Simulation summary

hexagonal Ti2CoAl3 [P6_3/mmc, #194]
functional: r²SCAN
maximum local moment m_max: 0.81 Bohr magnetons
saturation magnetic polarisation J_s: 0.36 T
magnitude of the spin polarization at the Fermi level: 8 %
energy change from FM to the most stable non-FM ordering: 43 meV per magnetic atom

monoclinic Mg10VO12 [C2, #5]
functional: r2SCAN+U
remark: the magnetic order is undecided
maximum local moment m_max: 0.81 Bohr magnetons
saturation magnetic polarisation J_s: 0.05 T
energy change from FM to the most stable non-FM ordering: 0.0 meV per magnetic atom

InSn2S6 [P-3m1]
functional: r2SCAN+rVV10
remark: the magnetic order is undecided
maximum local moment m_max: 0.37 Bohr magnetons
saturation magnetic polarisation J_s: 0.06 T
magnitude of the spin polarization at the Fermi level: 98 %
energy change from FM to the most stable non-FM ordering: 0.0 meV per magnetic atom

triclinic GaCrSiO5 [P-1, #2]
functional: r²SCAN
maximum local moment m_max: 2.41 Bohr magnetons
saturation magnetic polarisation J_s: 0.00 T
energy change from FM to the most stable non-FM ordering: -32 meV per magnetic atom

rhombohedral Ag3ReO6 [R-3, #148]
functional: r²SCAN
maximum local moment m_max: 0.29 Bohr magnetons
saturation magnetic polarisation J_s: 0.18 T
magnitude of the spin polarization at the Fermi level: 58 %
energy change from FM to the most stable non-FM ordering: 20 meV per magnetic atom

CuAl5O9 [P-3]
functional: r²SCAN
remark: the magnetic order is undecided
maximum local moment m_max: 1.05 Bohr magnetons
saturation magnetic polarisation J_s: 0.18 T
energy change from FM to the most stable non-FM ordering: 0.0 meV per magnetic atom

tetragonal ThCoGa [P4/nmm, #129]
functional: r²SCAN
maximum local moment m_max: 1.16 Bohr magnetons
saturation magnetic polarisation J_s: 0.00 T
magnitude of the spin polarization at the Fermi level: 0.00 %
energy change from FM to the most stable non-FM ordering: -24 meV per magnetic atom

monoclinic LiCu5Pt6O12 [P2/m, #10]
functional: r²SCAN
maximum local moment m_max: 0.58 Bohr magnetons
saturation magnetic polarisation J_s: 0.01 T
magnitude of the spin polarization at the Fermi level: 12 %
energy change from FM to the most stable non-FM ordering: -18 meV per magnetic atom